Simulation summary

CuTi<sub>2</sub>Si<sub>4</sub> [Cmcm, orthorhombic] by r2SCAN → theoretical density 4.65 g/cm^3, energy above the convex hull of competing phases -6 meV per atom, energy of cohesion 5.05 eV atom⁻¹, N(E<sub>F</sub>) 0.31 per eV per atom
Pd<sub>3</sub>BaSb<sub>2</sub> [C2/m, monoclinic] by r2SCAN+rVV10 → theoretical density 8.44 g/cm^3, energy above the convex hull of competing phases 29 meV per atom, energy of cohesion 4.27 eV atom⁻¹, N(E<sub>F</sub>) 0.46 per eV per atom
Ni<sub>4</sub>Y<sub>3</sub>B<sub>4</sub>C<sub>3</sub> [I4/mmm, tetragonal] by r2SCAN → theoretical density 6.01 g/cm^3, energy above the convex hull of competing phases 1 meV per atom, energy of cohesion 6.19 eV atom⁻¹, N(E<sub>F</sub>) 0.29 per eV per atom
IrFe<sub>5</sub> [Cmmm, orthorhombic] by r2SCAN → theoretical density 10.55 g/cm^3, energy above the convex hull of competing phases 2 meV per atom, energy of cohesion 5.19 eV atom⁻¹, N(E<sub>F</sub>) 0.47 per eV per atom